{"compound": "RuAl₃", "space_group": "C2/c, No. 15", "method": "DFT (r2SCAN)", "mean bond length between the Ru site and its 12 nearest neighbours [Å]": 2.722}
{"compound": "RuPt₅", "space_group": "C2/m, No. 12", "method": "DFT (r2SCAN)", "mean bond length between the Ru site and its 12 nearest neighbours [Å]": 2.740}
{"compound": "RuAl", "space_group": "Pm, No. 6", "method": "DFT (r2SCAN)", "mean bond length between the Ru site and its 12 nearest neighbours [Å]": 2.727}